cubic Mo₃TaTc₄ [Im3̄m, no. 229] / PBEsol / cell volume per atom 15.0 Å³ per atom
orthorhombic Te₃Th₂ [Pnma, no. 62] / r²SCAN+rVV10 / cell volume per atom 31.8 Å³ per atom
monoclinic C₂NO₂Sc₆ [C2/m, no. 12] / r2SCAN / cell volume per atom 13.0 Å³ per atom
SrCeCu2O4 [C2/m] / r²SCAN+U / cell volume per atom 17.2 Å³ per atom
rhombohedral ordered In₀.₅Al₀.₅Te [R3m, no. 160] / r2SCAN / cell volume per atom 34.9 Å³ per atom
tetragonal GeTeTi [P4/nmm, no. 129] / optB86b-vdW / cell volume per atom 19.8 Å³ per atom
hexagonal Ge₃LaO₁₃SrY₃ [P6₃, no. 173] / r2SCAN / cell volume per atom 13.5 Å³ per atom
DyCdGa [P-62m] / r2SCAN / cell volume per atom 21.8 Å³ per atom
orthorhombic B₄Ir₂Rh₃Sr₂ [Fddd, no. 70] / r2SCAN / cell volume per atom 14.3 Å³ per atom
orthorhombic C₉Si₁₀ [C222, no. 21] / r2SCAN / cell volume per atom 10.9 Å³ per atom
triclinic AsCuGaP₃Si₂ [P1, no. 1] / r²SCANh / cell volume per atom 18.9 Å³ per atom
SnONH [P21/m] / HSE06+D3 / cell volume per atom 11.1 Å³ per atom
trigonal ClGaSe [P3m1, no. 156] / HSE06+D3 / cell volume per atom 25.3 Å³ per atom
spinel O₄V₃ / r2SCAN / cell volume per atom 10.7 Å³ per atom
Heusler InPt₂Sc / r2SCAN / cell volume per atom 17.5 Å³ per atom
orthorhombic HgS₄Tl₂ [Pnma, no. 62] / r²SCAN+rVV10 / cell volume per atom 24.9 Å³ per atom